We ran r2SCAN on orthorhombic MgNi11 [Immm] and found that its ΔH_f is 0.01 eV/atom.
We ran r2SCAN on tetragonal CsNaMn2As2 [P4mm] and found that its ΔH_f is -0.65 eV/atom.
When tetragonal Ag3Mo3F22 [P4/m] is calculated with r2SCAN+U, the ΔH_f is -2.19 eV/atom.
When AgI (F-43m) is measured, the formation enthalpy is -0.3233 eV/atom (zinc blende (γ)). When cubic silver iodide [F-43m] is calculated with r2SCAN, the ΔH_f is -0.31 eV/atom.
We ran r2SCAN+rVV10 on trigonal LiLaS2 [P3m1] and found that its ΔH_f is -2.07 eV/atom.
When triclinic Ca2FeSeCl4 [P-1] is calculated with r2SCAN+U+rVV10, the ΔH_f is -2.09 eV/atom.
When Hf6C5 [P-3m1] is calculated with r2SCAN, the ΔH_f is -0.98 eV/atom.
When tetragonal SrReRhSi2 [P4/nmm] is calculated with r2SCAN, the ΔH_f is -0.61 eV/atom.
When cubic Ac3Au3Sb4 [I-43d] is calculated with r2SCAN, the ΔH_f is -1.07 eV/atom.
When OsP4H4 [C2/m] is calculated with r2SCAN, the ΔH_f is -0.17 eV/atom.
When VMoBr6 [P42/m] is calculated with r2SCAN, the ΔH_f is -0.96 eV/atom.
We ran r2SCAN+U on CoPdF6 [R-3] and found that its ΔH_f is -1.84 eV/atom.